Simulation summary

Crystal & Space group & System & Method & Remark & Smallest-magnitude principal value of the ²⁹Si hyperfine tensor [MHz] & ²⁹Si A-tensor principal component of second-largest magnitude [MHz] & ²⁹Si principal hyperfine coupling constant of largest magnitude [MHz] \\
\hline
diamond cubic silicon & Fd$\bar{3}$m, No. 227 & interstitial scandium atom, charge +2, spin 1/2, about C3v symmetry, nucleus: Si with 4 Si at 2.33 to 2.48 Å and 1 Sc at 2.49 Å, 2.49 Å from the atom with the most spin & hybrid DFT (HSE06) & the isotropic part lacks core polarization & -53.5 & -53.5 & -64.8 \\